Relaxed structures from a DFT study of one Pb atom on free-standing monolayer h-BN with a 21.8° tilt boundary of pentagons and heptagons, with N-N bonds

They can include metastable forms and reference structures, such as a clean host or a free molecule. Learned potentials proposed many of the starting structures, and made any amorphous part.

A slab (B48N48Pb), relaxed in r2SCAN+rVV10:
97
Lattice="13.253 0 0 0 19.338 0 0 0 14" pbc="T T F"
N 2.929 19.332 5.394
N 9.561 19.331 5.419
N 5.166 0.712 5.549
B 3.793 1.104 5.493
B 3.793 18.228 5.549
B 10.421 18.216 5.507
N 5.165 18.62 5.585
N 11.794 18.608 5.608
B 10.406 1.087 5.664
N 3.302 2.399 5.699
N 9.93 16.92 5.681
B 1.536 19.332 5.657
B 8.16 19.328 5.657
N 11.784 0.685 5.808
N 0.968 1.363 5.776
N 7.591 1.352 5.824
B 6.182 1.679 5.792
N 9.925 2.381 5.844
N 3.303 16.943 5.796
B 6.184 17.649 5.8
B 12.817 17.637 5.833
N 0.968 17.973 5.84
N 7.595 17.965 5.781
B 12.822 1.684 5.868
B 1.879 2.527 5.859
B 8.496 2.513 5.944
B 1.878 16.813 5.941
B 8.504 16.801 5.859
N 5.689 3.058 5.975
N 12.316 3.053 6.031
B 4.277 3.407 5.991
B 10.905 15.917 5.993
N 5.69 16.275 6.009
N 12.32 16.263 5.983
B 10.902 3.397 6.089
B 4.278 15.932 6.062
N 1.407 3.857 6.158
N 8.03 3.851 6.2
B 6.618 4.131 6.237
B 13.251 4.133 6.247
B 6.623 15.2 6.244
N 1.408 15.479 6.218
N 8.035 15.471 6.161
N 3.796 4.722 6.321
N 10.424 14.606 6.329
B 13.251 15.194 6.252
N 10.422 4.715 6.38
B 2.361 4.924 6.398
B 8.985 4.916 6.445
B 8.988 14.405 6.405
N 3.797 14.617 6.387
N 6.152 5.472 6.525
N 12.78 5.471 6.538
N 6.154 13.861 6.546
N 12.781 13.855 6.541
B 2.362 14.413 6.459
B 4.746 5.784 6.579
B 11.374 5.78 6.613
B 11.375 13.545 6.593
B 4.748 13.552 6.621
N 1.882 6.229 6.763
N 8.506 6.225 6.789
B 0.461 6.526 6.82
B 7.085 6.524 6.825
B 0.461 12.805 6.843
B 7.088 12.806 6.828
N 1.882 13.105 6.807
N 8.509 13.102 6.774
N 4.283 7.12 6.888
N 10.91 7.117 6.912
N 4.284 12.214 6.922
N 10.911 12.21 6.902
B 2.856 7.25 7.058
B 9.482 7.247 7.078
N 6.602 7.875 7.124
N 13.23 7.875 7.123
B 5.193 8.26 7.086
B 11.82 8.259 7.095
B 5.194 11.071 7.099
B 11.82 11.069 7.097
N 6.604 11.455 7.128
N 13.23 11.454 7.139
B 2.857 12.082 7.092
B 9.483 12.08 7.068
N 4.644 9.665 7.229
N 11.27 9.664 7.231
N 2.372 8.487 7.51
N 8.997 8.489 7.517
B 0.974 8.834 7.453
B 7.598 8.835 7.454
B 3.204 9.664 7.461
B 9.829 9.665 7.46
B 0.974 10.493 7.464
B 7.6 10.494 7.454
N 2.373 10.839 7.528
N 8.998 10.841 7.515
Pb 11.644 0.587 8.606

A slab (B48N48Pb), relaxed in r2SCAN+rVV10:
97
Lattice="13.253 0 0 0 19.338 0 0 0 14" pbc="T T F"
N 2.915 0.008 5.377
N 9.545 0.008 5.384
B 3.781 1.119 5.5
B 10.408 1.113 5.53
B 3.78 18.242 5.532
B 10.408 18.238 5.501
N 11.786 18.632 5.541
N 5.153 0.725 5.553
N 11.782 0.723 5.571
N 5.152 18.633 5.572
B 1.534 0.032 5.688
B 8.151 0.008 5.653
N 3.29 2.408 5.733
N 9.917 16.95 5.744
N 0.956 1.382 5.8
N 7.581 1.368 5.813
B 6.171 1.692 5.795
B 12.796 1.695 5.806
N 9.916 2.4 5.772
N 3.29 16.956 5.785
B 6.171 17.666 5.811
B 12.783 17.667 5.845
N 7.581 17.985 5.81
B 1.866 2.541 5.889
B 8.49 2.528 5.914
B 8.491 16.826 5.906
N 0.954 18.002 5.927
N 5.678 3.069 5.99
N 12.303 3.068 6.006
B 4.266 3.416 6.019
B 10.891 3.412 6.045
B 10.889 15.941 6.034
N 5.677 16.291 6.018
N 12.303 16.287 6.008
B 1.875 16.823 5.976
B 4.267 15.945 6.063
N 1.395 3.871 6.179
N 8.021 3.863 6.194
B 6.609 4.141 6.245
B 13.235 4.143 6.248
N 1.394 15.492 6.226
N 8.022 15.493 6.201
N 3.784 4.731 6.348
B 6.61 15.218 6.267
B 13.234 15.215 6.273
N 10.41 4.728 6.366
B 2.349 4.935 6.421
B 8.974 4.93 6.435
B 8.974 14.427 6.442
N 3.784 14.633 6.394
N 10.41 14.628 6.367
N 6.14 5.482 6.537
N 12.767 5.482 6.542
B 2.35 14.426 6.464
B 4.735 5.793 6.598
B 11.361 5.792 6.608
B 4.736 13.567 6.632
B 11.361 13.565 6.618
N 6.141 13.878 6.564
N 12.767 13.876 6.56
N 1.869 6.24 6.781
N 8.495 6.238 6.785
B 0.448 6.537 6.829
B 7.074 6.536 6.829
B 7.075 12.823 6.849
N 1.869 13.119 6.811
N 8.496 13.12 6.801
N 4.271 7.131 6.904
N 10.897 7.13 6.909
N 4.271 12.229 6.93
N 10.897 12.228 6.92
B 0.448 12.822 6.852
B 2.844 7.261 7.072
B 9.47 7.26 7.074
N 6.59 7.887 7.128
N 13.217 7.888 7.129
B 5.181 8.272 7.095
B 11.807 8.272 7.097
B 5.181 11.085 7.109
B 11.807 11.085 7.106
N 6.591 11.471 7.142
N 13.217 11.47 7.144
B 2.844 12.096 7.096
B 9.47 12.096 7.087
N 4.632 9.678 7.236
N 11.258 9.678 7.235
N 2.359 8.501 7.517
N 8.985 8.502 7.516
B 0.961 8.847 7.457
B 7.587 8.848 7.455
B 3.191 9.677 7.466
B 9.817 9.678 7.463
B 0.961 10.507 7.465
B 7.587 10.507 7.461
N 2.359 10.853 7.529
N 8.985 10.854 7.523
Pb 0.95 18.364 8.623

A slab (B48N48Pb), relaxed in r2SCAN+rVV10:
97
Lattice="13.253 0 0 0 19.338 0 0 0 14" pbc="T T F"
Pb 0.793 17.75 4.698
N 2.933 0.001 7.165
N 9.547 0.001 7.177
B 10.41 1.112 7.244
B 1.53 0.016 7.341
N 5.163 0.716 7.346
N 11.784 0.719 7.306
B 3.793 1.11 7.277
B 3.794 18.232 7.301
B 8.153 0.006 7.432
N 9.92 2.409 7.426
N 0.957 17.965 7.445
B 10.406 18.24 7.36
N 5.163 18.627 7.362
N 11.778 18.635 7.393
N 0.959 1.371 7.505
N 7.588 1.372 7.544
B 6.179 1.692 7.54
B 12.802 1.695 7.494
N 3.297 2.403 7.462
N 3.301 16.94 7.52
B 1.871 2.533 7.595
B 8.496 2.534 7.597
B 1.878 16.797 7.613
N 9.919 16.958 7.621
B 6.178 17.661 7.609
B 12.788 17.65 7.551
N 7.586 17.986 7.626
N 5.683 3.07 7.707
N 12.309 3.074 7.663
B 4.271 3.416 7.731
B 10.896 3.421 7.693
B 8.493 16.829 7.748
B 4.274 15.935 7.821
N 5.684 16.286 7.812
N 12.306 16.287 7.819
N 1.4 3.869 7.865
N 8.027 3.87 7.87
B 6.615 4.146 7.939
B 13.241 4.148 7.912
B 10.893 15.946 7.881
N 3.789 4.733 8.045
N 10.416 4.737 8.019
B 13.24 15.21 8.04
N 1.4 15.482 7.952
N 8.025 15.495 8.034
B 2.353 4.935 8.11
B 8.98 4.938 8.1
N 3.79 14.621 8.143
B 6.614 15.215 8.073
N 6.146 5.486 8.229
N 12.772 5.488 8.208
B 2.354 14.418 8.209
N 10.414 14.631 8.203
B 4.74 5.795 8.295
B 11.367 5.798 8.273
N 12.772 13.874 8.346
B 8.978 14.429 8.273
B 4.74 13.559 8.401
B 11.366 13.564 8.424
N 6.145 13.873 8.358
N 1.873 6.241 8.468
N 8.501 6.242 8.463
B 0.453 6.538 8.513
B 7.08 6.538 8.52
N 4.276 7.13 8.608
N 10.903 7.132 8.594
B 0.453 12.817 8.622
B 7.079 12.819 8.647
N 1.875 13.115 8.577
N 8.5 13.119 8.616
N 4.276 12.221 8.695
N 10.902 12.225 8.715
B 2.848 7.258 8.773
B 9.475 7.26 8.764
N 6.596 7.885 8.838
N 13.222 7.884 8.833
B 5.186 8.268 8.815
B 11.812 8.269 8.806
B 5.186 11.078 8.871
B 11.812 11.079 8.871
N 6.595 11.463 8.923
N 13.222 11.464 8.908
B 2.848 12.089 8.86
B 9.475 12.092 8.886
N 4.636 9.671 8.978
N 11.263 9.672 8.976
N 2.363 8.492 9.235
N 8.991 8.491 9.232
B 0.965 8.838 9.18
B 7.592 8.838 9.184
B 3.195 9.668 9.206
B 9.823 9.667 9.208
B 0.965 10.497 9.217
B 7.592 10.497 9.229
N 2.364 10.843 9.288
N 8.991 10.842 9.302

A slab (B48N48Pb), relaxed in r2SCAN+rVV10:
97
Lattice="13.253 0 0 0 19.338 0 0 0 14" pbc="T T F"
Pb 12.165 18.296 4.617
N 9.561 0.011 7.241
N 2.939 0.013 7.266
B 10.418 18.233 7.267
N 11.819 18.632 7.254
N 5.176 0.728 7.433
N 11.801 0.721 7.439
B 3.803 1.121 7.378
B 10.425 1.108 7.43
B 3.802 18.247 7.415
B 1.546 0.017 7.522
B 8.169 0.008 7.524
N 5.175 18.638 7.456
N 3.311 2.412 7.604
N 9.938 16.951 7.554
B 12.83 17.654 7.627
N 0.977 1.376 7.667
N 7.601 1.364 7.717
B 6.192 1.692 7.686
B 12.823 1.691 7.678
N 9.938 2.384 7.721
B 8.512 16.826 7.738
N 3.309 16.963 7.667
B 6.192 17.668 7.673
N 0.974 17.996 7.714
N 7.603 17.985 7.662
B 1.887 2.537 7.761
B 8.51 2.52 7.839
B 1.886 16.836 7.812
N 5.699 3.068 7.881
N 12.325 3.057 7.916
B 4.287 3.417 7.898
B 10.911 15.945 7.862
B 4.285 15.951 7.927
N 5.698 16.295 7.878
N 12.325 16.296 7.854
B 10.913 3.4 7.973
N 8.044 15.496 8.04
N 1.416 3.866 8.062
N 8.042 3.855 8.114
B 0.004 4.136 8.145
B 6.63 4.138 8.145
B 0.005 15.221 8.122
B 6.631 15.221 8.113
N 1.414 15.501 8.084
N 3.805 4.731 8.228
N 3.804 14.636 8.247
N 10.432 14.635 8.206
N 10.432 4.717 8.289
B 2.37 4.933 8.3
B 2.369 14.433 8.316
B 8.996 14.43 8.277
B 8.996 4.922 8.351
N 6.162 5.48 8.43
N 12.788 5.476 8.44
N 6.162 13.881 8.408
N 12.788 13.882 8.41
B 4.756 5.793 8.479
B 11.383 5.786 8.511
B 4.756 13.57 8.478
B 11.383 13.57 8.46
N 8.518 13.123 8.635
N 1.89 6.239 8.658
N 8.517 6.234 8.687
B 0.469 6.535 8.71
B 7.095 6.535 8.72
B 0.468 12.826 8.699
B 7.096 12.825 8.686
N 1.889 13.124 8.66
N 4.293 7.132 8.777
N 10.919 7.127 8.798
N 4.292 12.232 8.776
N 10.919 12.232 8.76
B 2.865 7.263 8.941
B 2.865 12.1 8.941
B 9.491 12.1 8.922
B 9.491 7.26 8.961
N 6.612 7.889 9.004
N 13.238 7.888 8.998
B 5.202 8.275 8.962
B 11.828 8.273 8.967
B 5.202 11.088 8.955
B 11.828 11.089 8.952
N 6.612 11.473 8.983
N 13.238 11.474 8.991
N 4.653 9.682 9.092
N 11.28 9.682 9.09
B 0.981 8.852 9.314
B 7.608 8.853 9.318
B 3.212 9.682 9.318
B 9.839 9.683 9.316
B 0.981 10.512 9.312
B 7.609 10.512 9.306
N 2.38 8.506 9.376
N 9.007 8.508 9.383
N 2.38 10.857 9.374
N 9.007 10.859 9.363

A slab (B48N48Pb), relaxed in r2SCAN+rVV10:
97
Lattice="13.253 0 0 0 19.338 0 0 0 14" pbc="T T F"
N 2.375 8.502 4.831
N 8.98 8.505 4.812
B 9.816 9.679 4.837
B 0.976 10.509 4.829
N 2.376 10.855 4.799
N 8.98 10.853 4.784
B 0.976 8.849 4.85
B 7.584 8.848 4.892
B 3.205 9.679 4.883
B 7.585 10.51 4.874
N 11.264 9.681 5.017
N 13.225 7.881 5.125
B 11.811 8.261 5.137
N 4.644 9.681 5.112
B 11.812 11.103 5.107
N 13.225 11.483 5.084
B 9.47 12.124 5.125
B 9.47 7.241 5.173
N 6.594 7.875 5.199
B 5.188 8.266 5.245
B 5.189 11.098 5.217
N 6.594 11.489 5.163
B 2.856 12.113 5.201
N 10.902 12.261 5.241
N 10.902 7.105 5.29
B 2.855 7.252 5.255
B 0.458 12.844 5.34
N 8.497 6.207 5.439
B 0.458 6.524 5.402
N 4.281 7.119 5.434
N 4.281 12.248 5.383
B 7.078 12.855 5.397
N 1.88 13.148 5.437
N 8.497 13.161 5.378
N 1.879 6.221 5.506
B 7.078 6.512 5.452
B 11.363 13.616 5.486
N 12.775 13.909 5.546
N 12.774 5.461 5.616
B 11.363 5.753 5.55
B 4.746 5.775 5.729
B 4.746 13.594 5.666
N 6.151 13.916 5.695
B 8.975 14.484 5.686
N 10.408 14.69 5.711
N 10.407 4.679 5.779
B 8.975 4.886 5.751
N 6.151 5.453 5.757
B 2.356 14.451 5.831
B 2.356 4.919 5.903
N 3.793 14.655 5.928
B 13.243 15.23 5.9
N 8.035 3.813 6.026
B 6.623 4.105 6.04
B 13.243 4.139 5.969
N 3.793 4.714 5.998
B 6.623 15.263 5.98
N 8.035 15.556 5.966
N 1.397 15.508 6.101
B 10.883 15.988 6.117
N 12.303 3.099 6.225
B 10.883 3.38 6.179
N 1.397 3.861 6.168
N 12.303 16.27 6.162
B 4.273 15.965 6.292
N 5.691 16.322 6.304
B 8.521 16.878 6.33
B 8.521 2.487 6.376
N 5.691 3.044 6.358
B 4.273 3.402 6.353
N 9.939 2.346 6.536
B 1.85 16.817 6.528
N 9.94 17.018 6.487
N 7.62 1.344 6.593
B 6.197 1.668 6.59
B 1.85 2.547 6.58
N 3.284 16.951 6.641
B 6.197 17.694 6.557
N 7.62 18.017 6.567
N 3.284 2.412 6.694
B 8.247 0.009 6.836
N 5.153 0.725 6.845
N 0.898 17.943 6.821
N 5.153 18.634 6.829
B 1.47 0.009 6.914
B 3.775 1.117 6.907
N 0.897 1.415 6.854
B 12.738 1.915 6.949
B 12.739 17.442 6.905
B 3.775 18.241 6.881
N 2.899 0.008 7.027
B 10.448 18.132 7.249
N 9.626 0.005 7.326
B 10.447 1.218 7.276
N 11.778 1.327 7.798
N 11.78 18.015 7.766
Pb 12.688 19.323 9.216

A slab (B48N48Pb), relaxed in r2SCAN+rVV10:
97
Lattice="13.253 0 0 0 19.338 0 0 0 14" pbc="T T F"
N 2.381 8.494 4.811
N 8.985 8.496 4.791
B 0.982 8.841 4.837
B 9.821 9.67 4.837
B 0.981 10.5 4.848
N 2.381 10.847 4.828
N 8.985 10.845 4.806
B 7.589 8.839 4.88
B 3.211 9.67 4.889
B 7.589 10.501 4.89
N 11.268 9.67 5.018
B 9.474 7.228 5.137
N 13.23 7.869 5.097
B 11.816 8.249 5.116
N 4.649 9.67 5.119
B 11.816 11.09 5.131
N 13.23 11.469 5.118
B 2.861 7.239 5.219
N 6.599 7.863 5.176
B 5.194 8.254 5.23
B 5.193 11.084 5.246
N 6.599 11.475 5.195
B 2.86 12.099 5.249
B 9.474 12.11 5.161
N 10.907 7.091 5.253
N 10.907 12.246 5.278
N 8.502 6.191 5.393
B 0.463 6.509 5.358
B 7.083 6.497 5.413
N 4.286 7.104 5.401
N 4.286 12.232 5.43
B 0.462 12.827 5.39
B 7.083 12.839 5.441
N 8.501 13.145 5.425
B 11.368 5.737 5.5
N 1.885 6.205 5.458
N 1.884 13.13 5.495
B 11.368 13.599 5.533
N 12.78 5.444 5.562
N 12.779 13.892 5.598
N 10.412 4.662 5.723
B 8.98 4.869 5.699
N 6.156 5.437 5.711
B 4.751 5.759 5.684
B 4.751 13.576 5.719
N 6.156 13.898 5.745
B 8.979 14.467 5.732
B 2.361 4.902 5.85
N 10.412 14.673 5.758
B 13.248 4.122 5.913
N 3.798 4.697 5.945
B 2.361 14.433 5.889
N 8.04 3.796 5.975
B 6.628 4.089 5.992
N 3.798 14.637 5.986
B 6.628 15.246 6.025
B 13.248 15.213 5.95
N 8.04 15.539 6.007
B 10.889 3.363 6.123
N 1.401 3.845 6.115
N 12.308 3.081 6.169
N 1.401 15.491 6.153
B 10.888 15.973 6.156
N 12.308 16.254 6.203
B 8.526 2.473 6.332
N 5.696 3.029 6.311
B 4.278 3.386 6.303
B 4.278 15.949 6.339
N 5.696 16.307 6.343
B 8.526 16.864 6.357
N 9.945 2.331 6.488
B 1.855 2.534 6.536
N 9.944 17.006 6.515
N 7.625 1.332 6.564
B 6.202 1.655 6.557
N 3.288 2.399 6.648
B 1.855 16.804 6.567
B 6.202 17.682 6.576
N 7.625 18.006 6.579
N 3.288 16.938 6.68
B 8.251 0.002 6.827
N 5.158 0.715 6.824
N 0.903 1.406 6.825
N 0.903 17.934 6.846
N 5.158 18.625 6.833
B 1.475 0.002 6.911
B 3.779 1.108 6.879
B 12.744 1.906 6.909
B 12.743 17.434 6.935
B 3.78 18.233 6.895
N 2.904 0.002 7.021
B 10.453 1.214 7.246
N 9.631 0.004 7.317
B 10.452 18.13 7.261
N 11.784 1.33 7.765
N 11.782 18.018 7.785
Pb 12.692 0.015 9.209

A slab (B48N48Pb), relaxed in r2SCAN+rVV10:
97
Lattice="13.253 0 0 0 19.338 0 0 0 14" pbc="T T F"
Pb 12.695 19.31 4.778
N 11.783 1.315 6.193
N 11.784 18.002 6.226
B 10.452 1.206 6.715
B 10.453 18.119 6.744
N 9.632 19.331 6.666
B 12.744 1.904 7.042
N 2.904 19.334 6.963
N 5.158 0.712 7.147
B 3.78 1.105 7.085
N 0.903 1.404 7.137
B 12.744 17.428 7.085
B 3.78 18.228 7.109
B 1.475 19.335 7.076
N 0.903 17.93 7.167
N 5.159 18.621 7.162
B 8.252 19.335 7.155
N 3.289 2.401 7.298
N 3.289 16.937 7.346
N 7.625 1.332 7.397
B 6.202 1.656 7.402
B 1.855 2.535 7.414
B 6.202 17.681 7.432
N 7.625 18.005 7.423
N 9.944 2.335 7.454
B 1.855 16.803 7.461
N 9.945 17.005 7.506
B 8.525 2.476 7.615
N 5.696 3.032 7.636
B 4.278 3.389 7.644
B 4.278 15.951 7.698
N 5.696 16.309 7.686
B 8.526 16.865 7.663
N 12.307 3.088 7.766
B 10.888 3.369 7.812
N 1.402 3.848 7.831
N 12.308 16.256 7.829
N 1.402 15.494 7.89
B 10.889 15.975 7.877
N 8.04 3.801 7.968
B 6.628 4.093 7.957
B 13.247 4.127 8.028
N 3.798 4.701 8.006
B 6.628 15.251 8.014
N 8.041 15.543 8.029
B 2.361 4.905 8.102
N 3.798 14.642 8.065
B 13.248 15.217 8.093
N 10.412 4.668 8.215
B 8.979 4.873 8.246
N 6.155 5.44 8.246
B 2.362 14.438 8.163
B 4.75 5.761 8.277
B 4.751 13.581 8.332
N 6.156 13.903 8.304
B 8.98 14.472 8.314
N 10.413 14.679 8.287
N 12.779 5.447 8.386
B 11.368 5.74 8.45
N 1.884 6.206 8.504
B 11.368 13.604 8.515
N 12.78 13.897 8.453
N 8.502 6.194 8.562
B 0.463 6.511 8.605
B 7.083 6.499 8.552
N 4.286 7.104 8.576
N 4.286 12.236 8.619
B 7.083 12.844 8.607
N 1.885 13.136 8.562
N 8.502 13.15 8.628
N 10.907 7.092 8.713
B 0.463 12.832 8.661
B 2.86 7.238 8.756
B 9.475 7.228 8.829
N 6.599 7.862 8.807
B 5.193 8.252 8.762
B 5.194 11.086 8.789
N 6.599 11.477 8.844
B 2.861 12.101 8.8
N 10.907 12.25 8.766
N 13.23 7.867 8.883
B 11.816 8.248 8.869
N 4.65 9.668 8.895
B 11.817 11.091 8.899
N 13.231 11.471 8.921
B 9.475 12.113 8.882
N 11.269 9.669 8.989
B 7.59 8.836 9.112
B 3.211 9.667 9.124
B 7.59 10.499 9.133
N 2.38 8.489 9.179
N 8.985 8.492 9.192
B 0.981 8.836 9.157
B 9.821 9.667 9.169
B 0.981 10.497 9.175
N 2.381 10.843 9.205
N 8.986 10.842 9.223

A slab (B48N48Pb), relaxed in r2SCAN+rVV10:
97
Lattice="13.253 0 0 0 19.338 0 0 0 14" pbc="T T F"
N 2.932 -0.002 5.261
N 9.558 19.334 5.256
N 5.168 0.714 5.432
N 11.793 0.717 5.419
B 3.795 1.107 5.379
B 10.42 1.107 5.372
B 3.794 18.231 5.409
B 10.42 18.232 5.408
N 11.795 18.628 5.445
B 1.54 0.005 5.528
B 8.163 0 5.524
N 5.167 18.623 5.451
N 3.303 2.397 5.6
N 9.929 2.397 5.594
N 0.968 1.364 5.669
N 7.595 1.362 5.667
B 6.185 1.683 5.658
B 12.811 1.685 5.658
N 3.301 16.945 5.658
N 9.928 16.946 5.662
B 6.184 17.657 5.694
B 12.815 17.686 5.748
N 0.972 17.984 5.707
N 7.594 17.978 5.696
B 1.877 2.524 5.754
B 8.504 2.523 5.751
N 5.69 3.06 5.846
N 12.316 3.061 5.845
B 1.877 16.822 5.814
B 8.5 16.82 5.808
B 4.278 3.407 5.877
B 10.904 3.407 5.875
B 4.276 15.937 5.941
N 5.689 16.283 5.905
N 1.407 3.858 6.036
N 8.034 3.857 6.034
B 10.887 15.947 6.001
N 12.312 16.312 6.043
B 6.622 4.134 6.093
B 13.248 4.134 6.094
N 1.406 15.489 6.108
N 8.032 15.488 6.106
N 3.796 4.722 6.204
N 10.423 4.722 6.202
B 0.003 15.212 6.221
B 6.62 15.211 6.161
B 2.361 4.924 6.276
B 8.987 4.924 6.273
B 2.361 14.42 6.344
N 3.795 14.622 6.268
N 10.419 14.624 6.289
N 6.153 5.475 6.386
N 12.779 5.475 6.388
B 8.982 14.421 6.35
B 4.747 5.785 6.45
B 11.373 5.785 6.451
B 4.746 13.558 6.513
B 11.371 13.56 6.532
N 6.151 13.87 6.453
N 12.778 13.871 6.471
N 1.881 6.231 6.631
N 8.508 6.231 6.629
B 0.46 6.528 6.679
B 7.087 6.528 6.677
B 0.461 12.813 6.744
B 7.084 12.814 6.738
N 1.881 13.113 6.699
N 8.505 13.112 6.697
N 4.283 7.122 6.758
N 10.91 7.122 6.758
N 4.282 12.219 6.809
N 10.909 12.221 6.817
B 2.856 7.251 6.925
B 9.482 7.252 6.923
N 6.602 7.878 6.982
N 13.229 7.878 6.985
B 5.192 8.262 6.953
B 11.819 8.262 6.955
B 5.192 11.075 6.984
B 11.819 11.075 6.988
N 6.601 11.46 7.024
N 13.229 11.46 7.025
B 2.855 12.087 6.977
B 9.48 12.088 6.98
N 4.643 9.668 7.102
N 11.27 9.668 7.104
B 0.972 8.836 7.318
B 7.598 8.836 7.315
B 3.203 9.666 7.331
B 9.829 9.666 7.332
B 0.973 10.495 7.338
B 7.598 10.495 7.337
N 2.371 8.489 7.374
N 8.997 8.49 7.371
N 2.371 10.841 7.403
N 8.996 10.841 7.404
Pb 12.198 16.93 8.744

A slab (B48N48Pb), relaxed in r2SCAN+rVV10:
97
Lattice="13.253 0 0 0 19.338 0 0 0 14" pbc="T T F"
N 2.381 8.54 4.814
N 9.009 8.541 4.817
N 2.38 10.892 4.82
N 9.009 10.892 4.831
B 0.982 8.886 4.88
B 7.61 8.887 4.877
B 3.213 9.716 4.874
B 9.841 9.716 4.883
B 0.982 10.545 4.884
B 7.611 10.546 4.887
N 4.654 9.715 5.1
N 11.281 9.715 5.112
B 2.866 7.297 5.247
B 9.493 7.297 5.248
N 6.613 7.924 5.192
N 13.24 7.924 5.201
B 5.203 8.308 5.229
B 11.83 8.308 5.237
B 5.203 11.12 5.241
N 6.613 11.505 5.212
N 13.239 11.505 5.214
B 11.83 11.119 5.255
B 2.866 12.132 5.263
B 9.493 12.13 5.283
N 4.294 7.165 5.409
N 10.921 7.165 5.415
N 4.293 12.262 5.426
N 1.892 6.273 5.532
N 8.518 6.272 5.526
B 0.471 6.571 5.49
B 7.097 6.571 5.482
N 10.92 12.259 5.453
B 0.471 12.853 5.517
B 7.097 12.854 5.516
N 1.891 13.154 5.554
N 8.518 13.151 5.57
B 4.758 5.827 5.705
B 11.385 5.826 5.709
B 4.757 13.599 5.731
N 6.163 5.515 5.763
N 12.79 5.516 5.773
B 11.384 13.591 5.769
N 6.162 13.909 5.799
N 12.79 13.905 5.822
N 3.807 4.763 5.949
N 10.433 4.761 5.944
B 2.371 4.965 5.882
B 8.997 4.964 5.873
B 2.373 14.46 5.905
B 8.994 14.455 5.933
N 3.807 14.664 5.971
N 10.432 14.654 6.019
N 1.418 3.899 6.124
N 8.044 3.897 6.107
B 0.006 4.175 6.064
B 6.632 4.174 6.053
B 6.631 15.249 6.094
N 1.419 15.527 6.149
B 0.015 15.227 6.151
N 8.043 15.523 6.162
N 5.7 3.102 6.302
N 12.327 3.101 6.309
B 4.288 3.449 6.275
B 10.915 3.447 6.268
B 4.288 15.978 6.297
N 5.699 16.324 6.329
B 1.888 2.567 6.414
B 8.513 2.563 6.392
B 10.9 15.959 6.382
B 1.89 16.86 6.44
B 8.509 16.86 6.436
N 0.979 1.406 6.515
N 7.604 1.404 6.492
B 6.195 1.727 6.502
B 12.822 1.727 6.514
N 9.939 2.437 6.538
N 12.33 16.297 6.485
B 6.194 17.7 6.52
N 0.979 18.021 6.538
N 7.603 18.021 6.512
N 3.313 2.441 6.559
N 3.313 16.988 6.574
N 9.935 16.986 6.595
B 12.828 17.704 6.597
B 1.549 0.048 6.679
B 8.171 0.045 6.657
N 5.178 0.76 6.739
N 11.803 0.758 6.74
N 5.177 18.67 6.744
B 3.806 1.153 6.793
B 10.43 1.151 6.779
B 3.806 18.278 6.801
B 10.427 18.277 6.812
N 11.802 18.67 6.76
N 2.943 0.047 6.93
N 9.566 0.046 6.915
Pb 12.444 15.768 9.186

A slab (B48N48Pb), relaxed in r2SCAN+rVV10:
97
Lattice="13.253 0 0 0 19.338 0 0 0 14" pbc="T T F"
N 2.943 0.009 5.391
N 9.576 0.01 5.42
B 3.807 1.113 5.54
B 10.436 1.125 5.502
B 3.807 18.237 5.495
N 5.181 18.63 5.55
N 5.18 0.721 5.578
N 11.809 0.733 5.605
B 1.55 0.009 5.655
B 8.174 0.013 5.657
N 9.944 2.421 5.67
N 3.317 16.943 5.707
B 10.42 18.254 5.67
N 0.983 1.369 5.833
N 7.61 1.377 5.774
B 6.198 1.693 5.79
B 12.831 1.705 5.826
N 3.317 2.399 5.783
B 8.519 2.541 5.848
B 6.196 17.663 5.797
N 0.983 17.979 5.78
N 7.606 17.99 5.829
N 11.799 18.657 5.811
B 1.893 2.529 5.929
B 1.893 16.815 5.867
N 9.94 16.962 5.856
B 12.836 17.659 5.875
N 5.705 3.067 5.995
N 12.334 3.079 5.971
B 4.293 3.411 6.046
B 10.92 3.425 5.98
B 4.291 15.936 6.001
N 5.704 16.285 5.984
N 12.331 16.29 6.043
B 8.51 16.83 5.954
N 8.05 3.872 6.145
B 10.916 15.946 6.102
N 1.423 3.864 6.203
B 0.012 4.149 6.238
B 6.637 4.143 6.228
B 6.633 15.212 6.248
N 1.422 15.486 6.169
N 8.044 15.492 6.213
N 10.439 4.737 6.314
N 3.811 14.621 6.332
B 0.012 15.21 6.259
N 3.812 4.726 6.37
B 2.376 4.93 6.442
B 9.002 4.938 6.389
B 2.376 14.419 6.41
N 10.436 14.628 6.394
N 6.168 5.482 6.53
N 12.795 5.488 6.526
N 6.166 13.871 6.536
N 12.794 13.872 6.55
B 8.999 14.427 6.458
B 4.763 5.791 6.605
B 11.389 5.798 6.578
B 4.761 13.559 6.589
B 11.388 13.563 6.625
N 1.897 6.238 6.791
N 8.524 6.241 6.758
B 0.476 6.538 6.829
B 7.102 6.537 6.813
B 0.476 12.817 6.829
B 7.1 12.819 6.835
N 1.897 13.114 6.774
N 8.521 13.118 6.801
N 4.299 7.128 6.909
N 10.925 7.133 6.889
N 4.298 12.223 6.896
N 10.924 12.225 6.921
B 2.871 7.26 7.079
B 9.497 7.262 7.055
N 6.618 7.887 7.117
N 13.245 7.888 7.129
B 5.208 8.271 7.09
B 11.835 8.273 7.089
B 5.207 11.082 7.09
B 11.834 11.082 7.099
N 6.617 11.467 7.13
N 13.245 11.467 7.129
B 2.871 12.092 7.065
B 9.496 12.095 7.087
N 4.659 9.676 7.226
N 11.285 9.677 7.229
B 7.614 8.846 7.447
N 2.387 8.501 7.519
N 9.012 8.499 7.506
B 0.988 8.848 7.458
B 3.218 9.677 7.458
B 9.844 9.676 7.458
B 0.988 10.507 7.455
B 7.613 10.505 7.456
N 2.387 10.853 7.513
N 9.011 10.852 7.521
Pb 11.667 18.769 8.609
